Q: What does transition-state theory on r2SCAN+rVV10 give for one N2 molecule in Nb$_{2}$O$_{5}$ glass (at one cell's bottleneck, in a ring of 7 Nb and 7 O atoms, centred 1.93 Å from the nearest atom of the undisturbed glass, closest contact N to O 2.31 Å) (remark: not checked against measurements; a learned potential made the glass; bonds of the glass change; uncertain by an order of magnitude or more; a real film may be far more permeable)?
A: The log10 of the permeability in mol/(m s Pa) (that cell's, dilute gas, 25 °C) is -49.8, the log10 of the permeability in mol/(m s Pa) (that cell's, dilute gas, 200 °C) is -37.1 and the log10 of the permeability in mol/(m s Pa) (that cell's, dilute gas, 400 °C) is -30.7.

Task: estimate the PBEsol on rescaled r2SCAN geometries result for interstitial S in IrSi [Pnma, No. 62] (p(H$_{2}$S) = p(H$_{2}$) = 1 bar, assuming no compound formation) (remark: not checked against measurements).
Answer: log10 of the solubility in S atoms per host atom (100 °C) -44.2, log10 of the solubility in S atoms per host atom (400 °C) -26.0 and log10 of the solubility in S atoms per host atom (800 °C) -17.4